DFT results

Formula	Space group	Method	Result
PdCuAg intermetallic	Cmcm	DFT (r2SCAN)	quadrupole coupling size (Cu) 8.16 MHz; highest NQR line (Cu) 4.09 MHz; field gradient Vzz (Ag) 0.93 ×10²¹ V/m²; field gradient's asymmetry (Ag) 0.39
MgAg3ZnAl intermetallic	Cmcm	DFT (r2SCAN)	quadrupole coupling size (Zn) 2.25 MHz; highest NQR line (Zn) 0.650 MHz; field gradient Vzz (Al) -0.50 ×10²¹ V/m²; field gradient's asymmetry (Al) 0.64; quadrupole coupling size (Al) 1.77 MHz; highest NQR line (Al) 0.497 MHz